{"compound": "transition state for diffusion of S into the Si-terminated C49-TiSi2(021) surface", "system": "axes a < c < b, 1.2 S atoms/nm², between its most stable site up to 2.37 Å deep and that 2.37 to 4.73 Å deep", "method": "rev-vdW-DF2", "remark": "the real surface would probably be partly covered by its own adatoms", "lower of the two S vibrational frequencies perpendicular to the path (host atoms fixed) [cm-1]": 237, "larger of the two sulfur normal-mode frequencies transverse to the reaction path with the host immobilized [cm-1]": 587}